With r2SCAN+D3(BJ)-ATM, we obtain for the neutral v_C defect (site 1 of 3) in tetragonal V3Ti3C5N (P4/mmm) (48-atom supercell) (remark: doubtful) a DOS within ~0.4 eV of EF of 0.427 states/eV per atom, a spin polarisation near the Fermi level of 1.46 %, a M_tot per cell of 0.556 μ_B and a maximum local spin moment of 0.939 μ_B.
With HSEsol, we obtain for the (101) tetragonal Pd5HfSc4 surface (P4/mmm) (12.8 Å thick film) a theoretical band-gap energy of 0.0 eV.
With HISS, we obtain for Y2HfN3 (P-3m1) a DOS within ~0.4 eV of EF of 0.151 states/eV per atom.
Calculations on monoclinic Al4NbTi (Pm) with HSE06 yield a theoretical band-gap energy of 0.0 eV.
With r2SCAN, we obtain for hexagonal MoZrN2 (P-6m2) a cell parameter a of 3.639 angstrom and a unit-cell edge length c of 4.467 angstrom.
With PBEsol, we obtain for orthorhombic Al8Cu3Ag2 (Cmmm) a DOS within ~0.4 eV of EF of 0.265 states/eV per atom.
With r2SCAN+rVV10, we obtain for the (110) tetragonal gallium orthoniobate surface (I41md) (9.3 Å thick film) a surface energy γ of 1.2 J/m2.
With r2SCAN+SOC, we obtain for the neutral B_i defect in monoclinic Ag3Au2 (C2/m) (30-atom supercell) a DOS within ~0.4 eV of EF of 0.276 states/eV per atom.
Calculations on La4In3 (R-3) with SevenNet-l3i5 (machine-learned potential) yield an atomic volume of 32 Å3/atom.
With rMS-RPBEl, we obtain for the (010) monoclinic Al3Ga2AsSb4 surface (Cm) (8.6 Å thick film) a valence band maximum below the vacuum level of 4.9 eV.
With HSE06, we obtain for a sheet of rhombohedral PbAt2 (R-3m) (3L) a theoretical band-gap energy of 2.4 eV.
Calculations on the (010) surface of Ta3W2C5 (Immm) (4.4 Å film) with PBEsol yield a vacuum work function of 3.8 eV.